Simulation summary

transfer of a single fluorine atom from adsorbed Al(N(CH3)2)F2 to the aluminum-terminated Ni2Al3(10-11) surface leaving adsorbed Al(N(CH3)2)F
functional: RPBE//rev-vdW-DF2
remark: this method puts whole depositions too far uphill
energy of reaction with all species adsorbed separately: 0.28 eV

HfZrO4 in P-1, Rh on Zr's site, an ordered alloy
functional: r2SCAN
distance between Rh and its nearest neighbor O in the +2 charge state: 1.88 Å
off-centre displacement of the Rh atom at charge +2: 0.22 Å
distance between Rh and its nearest neighbor O in the -3 charge state: 2.00 Å
off-centre displacement of the Rh atom at charge -3: 0.90 Å
distance between Rh and its nearest neighbor O in the -5 charge state: 1.97 Å
off-centre displacement of the Rh atom at charge -5: 1.33 Å

rhombohedral LaAlO3, Sb-on-Al substitution (Sb_Al), charge 0, atom: Sb with 6 O at 2.08 to 2.18 Å, part of the defect
functional: r2SCAN
QTAIM atomic charge of Sb in the ground state: 2.04 e

H-covered Ge(111), reaction Si(SiH3)4(g) + H* → Si(SiH3)3* + SiH4(g) (exchange with a surface group; the two bonds swap partners) at a surface Ge atom, 1.25 nm² cell
functional: r²SCAN+rVV10
d(Si-Ge) of the new bond, product: 2.41 Å

cubic CeO2, vanadium-on-Ce substitution
functional: DD-RSH-CAM
remark: this method missed its lab check
highest stable defect charge state: 2 e
lowest stable charge state: -1 e

[Ba(C3H2O4)(H2O)8] species in an aqueous medium, tricapped trigonal prismatic, singlet, ligand bound by 1 carboxyl O; ligand, in any protonation state: malonate
functional: ωB97M-V/SMD//B3LYP-D4 with no outer waters
intrinsic atomic orbital partial charge on barium: 1.82 e
q_IAO(mal): -1.77 e
average intrinsic atomic orbital (IAO) charge per coordinated water molecule: -0.01 e
IAO partial charge of the most positively charged hydrogen atom: 0.423 e

monoclinic HfO2 in P21/c, Zr on Hf's site next to interstitial O, charge +1, spin 1/2, about C1 symmetry, nucleus: Hf with 8 O at 2.04 to 2.78 Å, 2.78 Å from the atom with the most spin
functional: DD-PBE0 on HSE06 geometries
remark: this charge is never the stable one
N↑ − N↓ in the atom's Voronoi cell: -0.003 electrons

tetragonal Nb4N3 in I4/mmm, Pt_i diffusion
functional: optB86b-vdW on r²SCAN geometries
remark: not checked against measurements
activation energy for migration within the (001) plane: 3.43 eV
E_m (3D), upper bound: 4.05 eV
transition-state solution energy of Pt, highest saddle, vs. elemental bulk Pt: 7.20 eV

α-cristobalite SiO2(101) terminated by 4.9 non-geminal single silanol groups per nm², reaction O-Hf(C5H5)2Me* + H2O → O-Hf(C5H5)2(OH)* + CH4 (co-reactant's ligand exchange; following O-H* + HfCp2Me2 → O-Hf(C5H5)2Me* + CH4; the grafted Hf is bonded to one O of the surface), cell cross-section 1.63 nm² parallel to the surface
functional: transition-state theory on ωB97M-V//r²SCAN+rVV10
remark: r2SCAN+rVV10 missed its lab check on barriers; the saddle may be that of another motion
log10 of the surface reaction rate constant in s⁻¹, starting from the adsorbed state, at 300 °C: 3.5
log10 of the surface reaction rate constant in s⁻¹, starting from the adsorbed state, at 400 °C: 4.9

rutile (TiO2), Ir-on-Ti substitution (Ir_Ti), total magnetic moment 1 μB for q = 0 and 0 μB for q = -1
functional: r²SCAN + one-dimensional multiphonon theory with HSE06 coupling
remark: depends on the cell's size; the host also self-traps holes; other routes probably dominate; such values missed their lab check badly, and real capture can be far faster
σ_p(T = 300 K) for direct multiphonon capture of a hole at a defect of charge -1: 1.2e-17 cm²

reaction of the F⁻ anion with the silicon nitride model compound Si(OH)3-NHSiH3 to break the Si–N bond under aqueous conditions, 1 M etchant, 6 more waters treated explicitly, associative channel
functional: r²SCAN-D4/SMD//B3LYP-D4
remark: this method missed its lab check; ωB97M-V's Si-N barriers are far below those from measured etch rates
Gibbs energy of activation at 25 °C taken as the largest increase from the reactants or any preceding minimum: 36.7 kJ/mol
log₁₀(k_TST/s⁻¹) per bond (25 °C, [etchant] = 1 M): 6.4

hydroxylated α-Al2O3(0001), with 15.3 bridging OH per nm², Sb atom (in Cl2Sb; bonded to 2 Cl, and to O of the surface) of the adsorbed product of the step O-H* + SbCl3 → O-SbCl2* + HCl, coverage 0.73 per nm²
functional: PBEsol ΔSCF on r²SCAN+rVV10 geometries
remark: its lab check passed, but had no case like this; its calibration, in a metal, may not carry over; the product may have lower forms; less sure, as electrons probably drifted into a level that the hole pulls down
BE(Sb 3d5/2) relative to E_vac of the surface prior to adsorption (single-line experimental calibration): 534.44 eV